Calculations on N at the fcc Cu Σ7 (321)[$\bar{1}$11] symmetric tilt GB (area per solute atom of 0.96 nm²) with RPBE (remark: the same calculation in r2SCAN missed its lab check) yield a segregation energy from an interstitial site in bulk Cu (negative if bound) (most stable site) of -0.46 eV.
Calculations on N solute at the CSL-matched Cu(111)‖Mo(110) interface (energetically preferred interstitial position, 1.11 nm² per solute atom, surface-cell ratio 10:8, rotation angle 5.3°, 0.3% and -1.7% strain applied to Mo) with DFT (r2SCAN) (remark: not checked against measurements; an idealized interface, with no sites tried inside the Mo) yield a segregation energy from an interstitial site in bulk Cu (negative if bound) of -2.25 eV.